Computed values

GaS2 (P-1), (010) surface, ending in S over S and 2 Ga
functional: r2SCAN+rVV10
outer atoms move out from slab middle (S): 0.03 Å

K2NdP2S7 (P2_1/c), (10-2) surface, K-terminated, with S beneath
functional: r2SCAN+rVV10
surface energy: 0.19 J/m²

GeSeS (P2_1/c), N dopant on a S site, defect formation energy minimized over growth conditions
functional: r2SCAN+rVV10 with HSE06 band edges
formation energy with Fermi level in mid gap: 2.57 eV

Cu2BeSiTe4 (I-42m), Be-on-Cu antisite, defect formation energy minimized over growth conditions
functional: r2SCAN+rVV10 with HSE06 band edges
formation energy with Fermi level in mid gap: 0.65 eV

Mg4SnSe6 (Cc), Sb dopant on a Sn site
functional: r2SCAN+rVV10 with HSE06 band edges
remark: further charges may be stable
zero phonon line (hole capture at charge -1): 1.80 eV
relaxation energy (hole capture at charge -1): 0.61 eV
mean phonon energy (hole capture at charge -1): 19 meV
lower bound on the Huang Rhys factor (hole capture at charge -1): 32.5
classical barrier to nonradiative capture (hole capture at charge -1): 0.59 eV
emission peak if radiative (hole capture at charge -1): 1.20 eV

CuSnSbS4 (Imma), (011) surface, Sn-terminated, with Cu beneath
functional: r2SCAN
work function: 4.07 eV

LaAs2 (Cc), As vacancy, site 4a at 0.2 0.38 0.1
functional: r2SCAN with HSE06 band edges
remark: further charges may be stable
transition level above valence band (+3/+1): 0.04 eV
transition level below conduction band (+3/+1): 1.02 eV

BiRuSe (P2_1/c), Sb dopant on a Se site
functional: r2SCAN with HSE06 band edges
transition level above valence band (0/-1): 0.01 eV
transition level below conduction band (0/-1): 0.94 eV

LiInBr4 (C2/m)
functional: r2SCAN+rVV10
energy of formation: -1.25 eV per atom

calcium scandium oxide (CaSc2O4) (Fd-3m), H interstitial defect
functional: HSE06
transition level above valence band (+1/-1): 4.10 eV
transition level below conduction band (+1/-1): 1.48 eV

Ra2In2O5 (Ima2), Ra vacancy defect, defect formation energy minimized over growth conditions
functional: r2SCAN with HSE06 band edges
formation energy with Fermi level in mid gap: 3.71 eV

Li4Sr3Si2N6 (C2/m), (110) surface, ending in half a plane of Sr over N
functional: r2SCAN
outer atoms move out from slab middle (Sr): -0.26 Å